According to SCAN, cubic molybdenum aluminum selenide Mo4AlSe8 (F-43m, #216) (F-43m starting geometry) (remark: doubtful) has a D(E) averaged from about 0.4 eV below to about 0.4 eV above E_F of 0.355 states/eV per atom and a spin polarization ratio near the Fermi energy of -43.66 %.

According to GLLB-SC, Zr2GeSiO8 (P-4m2) (+3% biaxial strain in the (100) plane, other dimensions held) has a computed minimum direct band gap of 7.988 eV.

According to DFT-PBE, wurtzite AlSb (+2% (10-10) biaxial strain, out-of-plane dimension fixed) (remark: doubtful) has a direction-averaged optical dielectric constant of 12.31. Measurements on unstrained AlSb (F-43m) find an electronic permittivity of 10.2 (optical dielectric constant).

At the PET-OMat-S+D3(BJ) (machine-learned potential) level, HfSn3Se8 (P-3m1) (-3.6% biaxial strain in the (0001) plane) shows a V/N of 24.4 A^3/atom.

At the DFT-PBEsol level, rhombohedral bismuth antimonide BiSb (R3m, #160) (+3% isotropic strain within the (11-20) plane) (remark: without LO-TO splitting) shows a highest Γ-point phonon frequency of 123 cm⁻¹.

According to SevenNet-0 (machine-learned potential), wurtzite MgSe (P63mc) (+5.4% shear strain between [0001] and [11-20]) has a strain-induced change in total energy of 4.016 meV atom⁻¹ and a shear stress of 0.857 GPa.

At the SevenNet-l3i5 (machine-learned potential) level, rhombohedral Co2Zr2PSb (R3m, #160) (at 1.5 GPa) shows a V/N of 17.5 A^3/atom.

At the GW (G0W0@PBE) level, antifluorite K2Se (+3% (001) biaxial strain, out-of-plane dimension fixed) shows a computed band-gap energy of 3.65 eV.